| crystal | system | theory | result |
|---|---|---|---|
| isolated neutral Co–Cs atom pair | lowest-lying state found, taken as positive with the positive pole at Cs | scalar-relativistic r2SCAN | dipole moment at R = 0.3 Å -1.10 D; dipole moment at R = 0.35 Å 0.77 D; dipole moment at R = 0.4 Å -0.57 D; dipole moment at R = 0.45 Å -0.09 D; dipole moment at R = 0.5 Å -0.42 D; dipole moment at R = 0.6 Å -0.25 D |
| gaseous TaHF4 | - | PBE0-D3(BJ) | μ 0.17 D; HOMO eigenvalue -10.06 eV; computed frontier orbital energy gap 7.68 eV; vibrational zero-point energy 43.2 kJ/mol; standard-state entropy at 298 K 340 J/(mol K); harmonic vibrational frequency of the most intense IR band 669 1/cm |
| gaseous SiH3OCH3 | - | PBE0-D3(BJ) | molecular dipole moment 1.08 D; energy of the highest occupied molecular orbital (HOMO) -8.21 eV; computed HOMO-LUMO gap (E_LUMO − E_HOMO) 8.01 eV; E_ZPE 175.9 kJ/mol; Sm° (T = 298 K) 297 J/(mol K) |
| gaseous Sn(C17H31N2)Cl (C17H31N2 has SMILES CCCCC(=NC1CCCCC1)[N-]C1CCCCC1) | from the crystal with space group Cmc21, 2 formula units per primitive cell | rev-vdW-DF2 | μ 4.41 D; mean Sn–Cl bond distance 2.453 angstrom; mean Sn–N bond distance 2.235 angstrom |
| gaseous Ga(NH2)3 | name: triamidogallium | ωB97M-V without VV10//ωB97X-D3(BJ) | dipole moment μ 0.54 D |
| isolated neutral Tc–Pt atom pair | lowest-lying state found, taken as positive with the positive pole at Pt | scalar-relativistic r2SCAN | dipole moment at R = 1.5 Å 1.06 D; dipole moment at R = 1.6 Å 1.00 D; dipole moment at R = 1.8 Å -0.95 D; dipole moment at R = 2 Å -1.79 D; dipole moment at R = 2.2 Å -2.65 D |
| gaseous FeCl3 | name: iron trichloride | ωB97M-V without VV10//ωB97X-D3(BJ) | dipole moment μ 0.00 D |
| gaseous WOI2 | - | PBE0-D3(BJ) | molecular dipole moment 1.02 D; energy of the highest occupied molecular orbital (HOMO) -6.63 eV; computed HOMO-LUMO gap (E_LUMO − E_HOMO) 3.38 eV; E_ZPE 10.8 kJ/mol; Sm° (T = 298 K) 377 J/(mol K) |
| gaseous WC4F6O4, the monomer of W2(O2CCF3)4 | from the crystal with space group P-1, 1 formula unit per primitive cell, hypothetical packing copied from the Mo analogue | rev-vdW-DF2 | μ 0.09 D |
| gaseous [CdMe2]2 | - | PBE0-D3(BJ) | μ 0.00 D; HOMO eigenvalue -6.97 eV; computed frontier orbital energy gap 6.26 eV; vibrational zero-point energy 369.6 kJ/mol; standard-state entropy at 298 K 512 J/(mol K); harmonic vibrational frequency of the most intense IR band 696 1/cm |
| gaseous SiFClBrI | name: bromochlorofluoroiodosilane | ωB97M-V without VV10//ωB97X-D3(BJ) | dipole moment μ 0.83 D |
| gaseous InCl3(NCMe) | NCMe: acetonitrile | PBE0-D3(BJ) | μ 9.35 D; HOMO eigenvalue -8.47 eV; computed frontier orbital energy gap 7.02 eV; vibrational zero-point energy 131.2 kJ/mol; standard-state entropy at 298 K 451 J/(mol K); harmonic vibrational frequency of the most intense IR band 374 1/cm |